Computed values

DFT (PBEsol) gives tetragonal ordered Mg₀.₂₅Cd₀.₅Zn₀.₂₅Se (P4̄2m, #111) an elastic Debye temperature of 211.5 K.

DFT (PBEsol) gives ZnLaYAl (F-43m) an elastic Debye temperature of 283.4 K.